[B2GP-PLYP-D3(BJ)//ωB97X-D3(BJ)] gas-phase dissociative electron attachment e⁻ + AlMe2(NiPr2) → AlMe(NiPr2) + CH3⁻ (remark: not checked against measurements): thermochemical threshold at 0 K = 3.53 eV
[PBE0-D3(BJ)//ωB97X-D3(BJ)] gas-phase dissociative ionization e⁻ + ZrCl3(NHtBu) → ZrCl2(NHtBu)⁺ (rearranged) + Cl + 2 e⁻ (remark: not checked against measurements): thermochemical threshold at 0 K = 11.52 eV
[B2GP-PLYP-D3(BJ)//ωB97X-D3(BJ)] appearance of O⁺ from gaseous OsOCl2 under electron impact (co-products: OsCl2 + 2 e⁻) (remark: not checked against measurements): thermochemical threshold at 0 K = 19.66 eV
[CCSD(T)//ωB97X-D3(BJ)] the gas-phase dissociative ionization e⁻ + AlMe(NH3) → AlMe⁺ + NH3 + 2 e⁻ (remark: not checked against measurements): thermochemical threshold at 0 K = 8.26 eV